When tetragonal PtNi$_{8}$ (I4/mmm, tetragonal) is calculated with hybrid DFT (HSE06) (remark: doubtful: it includes the strain energy of another functional's geometry), the formation energy from the elements is -0.13 eV/atom.
When orthorhombic Pd$_{3}$Ge (Pnma, orthorhombic) is calculated with DFT-PBEsol, the formation energy from the elements is -0.48 eV/atom.
When ScPdIn2 (C2/m) is calculated with PET-MAD-S 1.6 (machine-learned potential), the formation energy from the elements is -0.63 eV/atom.
When triclinic In$_{6}$CPN (P$\bar{1}$, triclinic) is calculated with hybrid DFT (HSE06) (remark: doubtful: it includes the strain energy of another functional's geometry), the formation energy from the elements is 0.41 eV/atom.
When ZnCd2Hg4STe6 (Cm) is calculated with hybrid DFT (HSE06), the formation energy from the elements is -0.41 eV/atom.
We ran MACE-MPA-0 (machine-learned potential) on trigonal Ba$_{4}$Al$_{3}$InSn$_{4}$H$_{4}$ (P3m1, trigonal) and found that its formation energy from the elements is -0.50 eV/atom.
When rhombohedral HfZrIr$_{3}$W (R3m, rhombohedral) is calculated with optB88-vdW, the formation energy from the elements is -0.66 eV/atom.
We ran DFT (r2SCAN) on tetragonal BeCdSn$_{2}$P$_{4}$ (I$\bar{4}$, tetragonal) and found that its formation energy from the elements is -0.21 eV/atom.
We ran DFT (r2SCAN) on rhombohedral NaLi$_{2}$MoO$_{3}$F$_{3}$ (R3, rhombohedral) and found that its formation energy from the elements is -2.73 eV/atom.
We ran DFT-PBEsol on orthorhombic Pd$_{5}$NiGeSi$_{2}$ (Amm2, orthorhombic) and found that its formation energy from the elements is -0.65 eV/atom.
We ran BEEF-vdW on orthorhombic GaAlAsSb (Pmc2$_{1}$, orthorhombic) (remark: doubtful: it includes the strain energy of another functional's geometry) and found that its formation energy from the elements is -0.24 eV/atom.
When Pb3Sn2Se5 (Immm) is calculated with DFT (r2SCAN), the formation energy from the elements is -0.57 eV/atom.